Calculated properties

With r²SCAN+U+rVV10, we obtain for KHgCoCl6 (space group C2) a nearest neighbours (Co–Cl) of 2.15 Å, a nearest neighbours (Hg–Cl) of 2.29 Å and a nearest neighbours (K–Cl) of 3.18 Å.
With r²SCAN+rVV10 with HSE06 band edges, we obtain for phosphorus incorporated on the selenium sublattice (P_Se) in AgAuTeSe3 (space group P21/m) (site 2e at 0.4 0.25 0.35) a transition level above valence band (0/-1) of 0.02 eV and a transition level below conduction band (0/-1) of 0.21 eV.
With r²SCAN+rVV10 with HSE06 band edges, we obtain for wurtzite aluminum antimonide a p type limit above valence band of -0.72 eV and a n type limit below conduction band of -0.02 eV.
Calculations on V_Ba migration in BaLa3Se4 (space group P63/mmc) (path: the easiest) with r²SCAN+rVV10 on a learned potential's paths yield a migration barrier of 1.14 eV.